{"compound": "adsorbed SiHN(CH3)2 on the silicon-terminated (210) surface of HfSi (indexed with b < c < a)", "method": "rev-vdW-DF2", "closest N(ads)–Hf(surf) contact [angstrom]": 2.31, "nearest-neighbor distance from adsorbate Si to surface Si [angstrom]": 2.44, "closest Si(ads)–Hf(surf) contact [angstrom]": 2.66, "C–N bond distance in the adsorbate [angstrom]": 1.48, "N–Si bond distance in the adsorbate [angstrom]": 1.88, "Si–H bond distance in the adsorbate [angstrom]": 1.51}
{"compound": "amorphous In-Ga-Zn oxide (In:Ga:Zn = 5:1:6)", "system": "In atom (with a share of the trapped electrons; neighbours O at 2.14, 2.27, 2.34 and 2.42 Å; nearest metal Zn at 2.84 Å; 1.57 Å from the defect) at an O vacancy holding one H (charge -1; as H on metal; the missing O was bonded to 2 In and 2 Zn; nearest metals In at 1.6 Å, In at 1.9 Å, In at 2.5 Å, Zn at 2.5 Å and Zn at 2.8 Å)", "method": "LAK ΔSCF on r2SCAN geometries", "remark": "not checked against measurements; a learned potential made the glass; it may ionize in a larger cell; metals trap two of the electrons, and in HSE06 such forms are almost never as stable as charge +1; includes a lasting rearrangement of the glass; without the cell's charged background, about 0.2 eV higher per unit of positive charge", "EB(In 3d) − ⟨EB(In 3d, defect-free film)⟩ [eV]": -0.02}
{"compound": "the reaction Ir(EtCp)(CO)* → Ir(EtCp)* + CO* on Ir(111)", "method": "optB88-vdW//rev-vdW-DF2", "remark": "this method puts whole depositions too far uphill", "energy change of the surface reaction, each species adsorbed on its own [eV]": -0.29}
{"compound": "wurtzite GaN", "space_group": "P63mc", "system": "Li on Ga's site, net spin 2 μB at charge 0 and 1 μB at charge -1", "method": "DD-r2SCAN", "remark": "such values missed their lab check", "vertical photoluminescence energy for electron capture at charge 0 [eV]": 2.07, "vertical photoionization energy for hole emission from charge state 0 [eV]": 1.62}
{"compound": "bare, unpassivated (110) RuAl", "system": "C atom (bonded to 3 C, and to Ru of the surface) of intact adsorbed Pt(MeCp)Me3, areal coverage of 1.00 per square nanometer", "method": "PBEsol ΔSCF on r2SCAN+rVV10 geometries", "remark": "not checked against measurements; partly dissociated, with a bond stretched by over 18%; at best metastable, as a reacted form is lower", "core-level C 1s binding-energy shift (relative to C bonded to 3 C and Pt in gaseous Pt(MeCp)Me3, after adding the adsorbate-free surface's work function) [eV]": -1.52}
{"compound": "bare Cu(111) as against amorphous HfO2 with 6.7 × 10¹⁴ OH/cm²", "system": "initial uptake of MoO2Cl2 after the inhibitor 3-hexyne (100 Pa; a layer with a one-molecule gap in each cell wherever it stays), P_prec = 10 Pa", "method": "transition-state theory on optB88-vdW//r2SCAN+rVV10 (no better than guessing on published processes)", "remark": "r2SCAN+rVV10 missed its lab check on sticking probabilities; first steps on ideal surfaces, not a film's selectivity; one patch of a glass that a learned potential made; the limits are for a further step that takes 1 s or no time; this approach missed its lab check on selectivity; uptake on Cu(111) is rough", "minimum log10 ratio of the uptake rate on Cu(111) to that on HfO2 at 250 °C": -5.7, "minimum log10 ratio of the uptake rate on Cu(111) to that on HfO2 at 400 °C": -8.2, "minimum log10 ratio of the uptake rate on Cu(111) to that on HfO2 at 550 °C": -9.6, "upper limit of log10(R_Cu(111)/R_HfO2) for uptake at 250 °C": 0.0, "upper limit of log10(R_Cu(111)/R_HfO2) for uptake at 400 °C": -0.1, "upper limit of log10(R_Cu(111)/R_HfO2) for uptake at 550 °C": -0.3}
{"compound": "the second transition state in the aqueous cleavage of the Si-O bond of Si(OH)3-OGe(OH)3 (a cluster model of SiGe's oxide) by acid hydrolysis with H3O⁺", "system": "3 further explicit waters, etchant at 1 mol/L, associative path; at this point: H transfer", "method": "ωB97M-V/SMD//B3LYP-D4", "Wiberg bond index (WBI) for the Si-O bond to the departing group": 0.38, "IAO net charge q(Si) of the central atom [e]": 1.90, "net atomic charge of the leaving O from IAO population analysis [e]": -0.81}
{"compound": "bare Cu(111)", "system": "reaction [C2H5S]* + HfCp(NMe2)3 → NMe2* + [C2H5S]Hf(C5H5)(NMe2)2 (HfCp(NMe2)3 = (cyclopentadienyl)tris(dimethylamido)hafnium) at a full inhibitor layer of ethanethiol (bound by EtSH → C2H5S* + ½ H2; 6.1 per nm²), 1.48 nm² cell, gas at 10 Pa", "method": "transition-state theory on optB88-vdW//r2SCAN+rVV10", "remark": "not checked against measurements; a higher saddle may lie on the way; a surface atom is drawn up, over an unknown barrier; an inhibitor lifts off the surface, over an unknown barrier; an unconfirmed saddle; the separated products may be too high; with estimated vibrations", "common logarithm of the net per-site reaction rate in s⁻¹ at 150 °C, competition from other reactions ignored": -24.5, "common logarithm of the net per-site reaction rate in s⁻¹ at 250 °C, competition from other reactions ignored": -20.8, "common logarithm of the net per-site reaction rate in s⁻¹ at 350 °C, competition from other reactions ignored": -18.4}
{"compound": "β1-InMg3", "system": "geometry optimized at the r²SCAN level", "method": "r2SCAN with spin–orbit coupling", "ballistic-limit conductance per cross-sectional area, current crossing the (0001) plane [×10¹⁵ S/m²]": 0.570, "ballistic-limit conductance per cross-sectional area, current crossing the (10-10) plane [×10¹⁵ S/m²]": 0.565, "ballistic-limit conductance per cross-sectional area, current crossing the (11-20) plane [×10¹⁵ S/m²]": 0.567, "ballistic-limit conductance per cross-sectional area, current crossing the (10-11) plane [×10¹⁵ S/m²]": 0.568}
{"compound": "solid Co(acac)(tfac)2", "system": "P212121 molecular crystal, primitive cell of 4 formula units", "method": "r2SCAN+rVV10//rev-vdW-DF2", "remark": "the same calculation in rev-vdW-DF2 missed its lab check on differences between like compounds", "E_sub (no ZPE or thermal corrections) [kJ/mol]": 145.7, "ΔH_subl at 298 K (est., static energy less 2RT) [kJ/mol]": 140.8}
{"compound": "gas-phase dissociative ionization e⁻ + SiMe3(vinyl) → SiMe2(vinyl) + CH3⁺ + 2 e⁻", "method": "r2SCAN-D4//ωB97X-D3(BJ)", "remark": "not checked against measurements", "thermochemical threshold at 0 K [eV]": 13.65}
{"compound": "amorphous Ga2O3", "system": "Ga atom (neighbours O at 1.82, 1.87 and 1.90 Å; nearest metal Ga at 2.99 Å; 2.2 Å from the defect) with the most spin in its sphere at interstitial H (charge 0; as a hydroxyl; nearest metals Ga at 2.2 Å, Ga at 2.6 Å, Ga at 2.7 Å, Ga at 2.7 Å and Ga at 2.7 Å)", "method": "DFT-r2SCAN", "remark": "a learned potential made the glass; this form is never the stable one in HSE06", "s-channel spin population in the atom's projector augmented-wave sphere [electrons]": 0.166, "p-electron spin moment of the atom within its PAW sphere [electrons]": 0.144, "spin-up minus spin-down d occupation in the atom's PAW sphere [electrons]": 0.002}
{"compound": "B1 CTi", "system": "monocrystalline, zero surface specularity, mean over crystallographic orientations", "method": "PBEsol + a Boltzmann size-effect model", "remark": "not checked against measurements; its bulk resistivity comes from a calculation that missed its lab check", "line resistivity at 295 K (5 nm CD, aspect ratio 1) [μΩ cm]": 59.2, "line resistivity at 295 K (10 nm CD, aspect ratio 1) [μΩ cm]": 35.9, "line resistivity at 295 K (20 nm CD, aspect ratio 1) [μΩ cm]": 23.9, "line resistivity at 295 K (50 nm CD, aspect ratio 1) [μΩ cm]": 16.6}
{"compound": "interstitial H in amorphous InGaZnO4 of low density (4.75 g/cm³)", "system": "mean over sites, Fermi level at the conduction band minimum, against ½H2", "method": "DFT-r2SCAN", "remark": "a learned potential made the glass; not checked against measurements; some of its traps are shallow in r2SCAN, and may ionise in a larger cell", "defect formation energy, q = -1 [eV]": 0.31}
{"compound": "acetylacetone (enol) adsorbed on Si(110), with one H on each top Si atom", "system": "coverage 0.80 × 10¹⁴ cm⁻², molecular state", "method": "rev-vdW-DF2//r2SCAN+rVV10", "remark": "not checked against measurements; at best metastable, as a reacted form is lower in r2SCAN+rVV10", "E_slab+ads − E_slab − E_ads,free [eV]": -0.40}
{"compound": "aqueous conversion of [Ce(HO2)(H2O)6]²⁺ (distorted square antiprismatic, doublet, ligand bound by 1 O and 1 OH, protonated at coordinated O) to [Ce(HO2)(H2O)5]²⁺ (capped trigonal prismatic, doublet, ligand bound by 1 O and 1 OH, protonated at coordinated O)", "system": "balanced by liquid water; ligand, in any protonation state: peroxide", "method": "PBE0-D3(BJ)/SMD//B3LYP-D4 with no outer waters", "remark": "not checked against measurements", "standard Gibbs energy change at 25 °C [kJ/mol]": 4.3}